We ran rev-vdW-DF2 on r²SCAN+rVV10 geometries on one NH3 molecule in PSG with a cation fraction P/(P + Si) of 1/9 (model Si<sub>32</sub>P<sub>4</sub>O<sub>74</sub>) (in the bottleneck ring (8 Si, 1 P, 9 O) of one supercell, centered 1.62 Å from the nearest atom of the undistorted network, nearest contact 1.88 Å (N–Si)) (remark: not checked against measurements; the glass is a bond-switching model; a lower path may be missing) and found that its E<sub>a</sub> for permeation (highest transition state on the easiest route through the glass vs. the free gas) is 0.44 eV and its diffusion barrier (highest point on the lowest-barrier path through the glass, relative to the lowest-energy site) is 1.09 eV. We ran LAK on r²SCAN geometries on an O atom (bonded to 1 In and 3 Zn; 3.14 Å from the defect) at an O vacancy (charge 0; the missing O was bonded to 1 In and 3 Zn; nearest metals In at 1.9 Å, Zn at 2.0 Å, Zn at 2.5 Å, Zn at 2.6 Å and Zn at 3.3 Å) in amorphous In-Zn oxide (In:Zn = 1:2) (remark: such values missed their lab check; a learned potential made the glass; the structure isn't a minimum in HSE06; includes a lasting rearrangement of the glass) and found that its NQCC C_Q for ¹⁷O is -2.01 MHz. When an N atom (bonded to 2 C) of intact adsorbed 1,2,4-triazole on amorphous Al<sub>2</sub>O<sub>3</sub> with 7.2 OH groups/nm² (adsorbed at a surface density of 0.90 × 10¹⁴ per cm²) is calculated with HSE06 ΔSCF on r²SCAN+rVV10 geometries (remark: not checked against measurements; one small patch, and a learned potential made the glass; the surface is metastable, as it has a lower form), the core-level N 1s binding-energy shift (relative to N bonded to 2 C in gaseous triazole) is -0.11 eV. When the adsorbed product of the step NH3 → NH2* + H* (NH3 dissociates at a bond to H) on Ru(0001), with a quarter layer of O in hcp hollows (2×2) (coverage 0.99 per nm²) is calculated with r²SCAN on r²SCAN+rVV10 geometries (remark: the product may have lower forms), the adsorbate-modified work function is 4.82 eV. When a Zn atom (neighbours O at 1.95, 1.98, 2.05 and 2.07 Å; nearest metal In at 3.11 Å) in amorphous In-Ga-Zn oxide (In:Ga:Zn = 1:3:6) (defect-free, quenched sample 3) is calculated with LAK ΔSCF on r²SCAN geometries (remark: not checked against measurements; a learned potential made the glass), the Zn 2p XPS binding energy shift vs. the mean over Zn atoms in the defect-free film is -0.25 eV. When gaseous Cr(CO)3 is calculated with ωB97M(2)//PBE0-D3(BJ) (remark: a ground state's spin is unsure), the energy of the singlet relative to the quintet is -97.3 kJ/mol and the E(S=1) − E(S=2) is 1.4 kJ/mol. We ran r²SCAN+rVV10 on the reaction MoCl5 → MoCl4* + Cl* (opening one of the surface's Si-Si bonds) on Si(100)-(2×1), with one H on each dimer atom (1.18 nm² cell) (remark: this method missed its lab check on barriers; a lower path may exist) and found that its activation energy E<sub>a</sub> referenced to the adsorbed state is 1.11 eV and its transition-state energy referenced to the reactants at infinite separation is 0.37 eV. We ran DFT-PBEsol on polar orthorhombic (Pca21) ZrO<sub>2</sub> with Be on 3.12% of the cation sites and compensating vacancies on 1.56% of the O sites (no applied stress, random alloy modelled by one Zr<sub>31</sub>BeO<sub>63</sub> SQS, single-domain, axis convention: 1 the longest axis, 3 parallel to P on the fluorite-referenced branch) (remark: not checked against measurements) and found that its effective d33,f of a film clamped by its substrate, along c is -12.20 pm/V. We ran DFT-r2SCAN on an H atom (of a hydroxyl; nearest O at 0.970 and 2.40 Å; its O has In at 2.08 Å (which has 5 O), In at 2.19 Å (6 O)) at interstitial H (charge +1; as a hydroxyl; nearest metals In at 2.6 Å, In at 2.6 Å, Ga at 2.8 Å, In at 2.8 Å and In at 3.2 Å) in amorphous In-Ga oxide (In:Ga = 3:1) (remark: such values missed their lab check, which had only other elements; a learned potential made the glass; includes a lasting rearrangement of the glass) and found that its NQCC C_Q for ²H is 0.288 MHz and its η (EFG) is 0.02. We ran RPBE//rev-vdW-DF2 on the net ALD reaction Ni(PF<sub>3</sub>)<sub>4</sub>(g) + 2/3 Si<sub>3</sub>H<sub>8</sub>(g) → NiSi<sub>2</sub>(s) + 8/3 H<sub>2</sub>(g) + 4 PF<sub>3</sub>(g) (remark: this method missed its lab check, putting depositions too far uphill) and found that its ΔE<sub>el</sub> for the reaction is 0.36 eV, its reaction Gibbs energy at 200 °C with all gaseous species at partial pressures of 1 bar is -3.12 eV, its reaction Gibbs energy at 300 °C with all gaseous species at partial pressures of 1 bar is -3.76 eV and its reaction Gibbs energy at 400 °C with all gaseous species at partial pressures of 1 bar is -4.40 eV. We ran r²SCAN+rVV10 on a freestanding HfO<sub>2</sub> membrane with (001) faces and 6 cation layers, derived from the centrosymmetric Pbcn polymorph (1 adsorbed H<sub>2</sub>O per face per 28 Å² surface unit cell, indices based on a 4.9 × 5.7 × 5.2 Å unit cell) (remark: not checked against measurements; sensitive to the arrangement of H; the k-mesh can miss a band edge) and found that its electron affinity from the bulk CBM, averaged over both surfaces is 1.38 eV. When an O atom (bonded to 2 Ga and 1 Zn at 1.85 to 2.00 Å) in non-crystalline In–Ga–Zn oxide with [In]:[Ga]:[Zn] = 1:4:1 (quenched sample no. 2, free of defects) is calculated with LAK on r²SCAN geometries (remark: such values missed their lab check; a learned potential made the glass), the NQCC C_Q for ¹⁷O is 3.52 MHz. When B-substituted wurtzite Al<sub>0.75</sub>Sc<sub>0.25</sub>N (8.33% cation-site substitution) ((0001) film, -1% biaxial strain, one Al<sub>32</sub>Sc<sub>12</sub>B<sub>4</sub>N<sub>48</sub> SQS, lowest-barrier unconstrained switching path found, 48 f.u.) is calculated with DFT (LDA) (remark: not checked against measurements), the energy barrier for polarization reversal is 51.0 meV per formula unit. When perovskite-phase CaTiO<sub>3</sub> with 2 scandium substituted for titanium and 1 oxygen vacancy for every 8 formula units (lowest-energy configuration found, zero stress, space group P1, pseudocubic axes a ≤ b ≤ c, single-domain response at 0 K and constant strain) is calculated with r²SCAN+rVV10 with PBEsol's Born charges and ε∞ (remark: this method missed its lab check; the cell is polar, so this may be a frozen ferroelectric's response; r2SCAN+rVV10 overestimates undoped CaTiO3's permittivity), the dielectric constant along b between fields of ±1 MV/cm is 62.4, the induced polarization along b at 1 MV/cm (stiffer sense) is 5.43 μC/cm², the W<sub>st</sub> (1 MV/cm, E ∥ b, stiffer sense) is 2.70 J/cm³, the P<sub>ind</sub> along b at 1 MV/cm (softer field polarity) is 5.44 μC/cm² and the stored energy density ∫E dP from 0 to 1 MV/cm along b, on the softer side of the P–E curve is 2.73 J/cm³. We ran r²SCAN-D4/SMD//B3LYP-D4 on the cleavage of the B–O bond of [B(OH)F<sub>2</sub>-OSiH<sub>3</sub>]⁻ (a cluster model for borosilicate glass) by HF<sub>2</sub>⁻ in water (explicit solvation by 3 extra waters, 1 molar etchant, dissociative channel) (remark: this method missed its lab check; in ωB97M-V/SMD it lies below a neighboring minimum, so is no barrier from that side; continuum solvation is poor at so high a charge) and found that its Gibbs energy of the first transition state relative to the separated reactants (B-O breaks and H transfer, 25 °C) is 74.9 kJ/mol. When the bond scission of adsorbed Al(C<sub>2</sub>H<sub>5</sub>)<sub>2</sub>F that gives Al(C<sub>2</sub>H<sub>5</sub>)F* and C<sub>2</sub>H<sub>5</sub>* on the Al-terminated (100) surface of RuAl is calculated with harmonic transition-state theory on RPBE//rev-vdW-DF2, the log10 of the forward rate constant in s⁻¹ at 200 °C is 4.6, the log10 of the forward rate constant in s⁻¹ at 300 °C is 6.0, the log10 of the forward rate constant in s⁻¹ at 400 °C is 7.1, the common logarithm of the rate constant of the back reaction in s⁻¹ per site, at 300 °C and unit coverages is 7.4 and the common logarithm of the reaction probability per molecule striking the surface from the gas at 300 °C is -4.5.